Within MS-B86bl, Fe5 Ge1 Ta4 (P4/mmm, No. 123) is found to have a density of states within about 0.2 eV of the Fermi level of 0.628 states/eV per atom, a spin polarisation near the Fermi level of 49.49 % and a largest spin moment on one atom of 1.395 μB.

Ir2 Pd1 Si2 (P-3m1, No. 164) was studied in r²SCAN, where its volume equals 14 Å³/atom.

H1 Ni1 S2 (Pmn21, No. 31) was studied in BEEF-vdW, where its density of states within about 0.2 eV of the Fermi level equals 0.248 states/eV per atom.

Cu1 F4 Ge1 (C2/c, No. 15) was studied in mBJ, where its magnetic moment equals 0.2 μB/atom.